Simulation summary

formula & space group & theory & mean distance from the Co site to its 7 nearest neighbours [Å] \\
\hline
Co2InSb & P21 & DFT (PBE) & 2.650 \\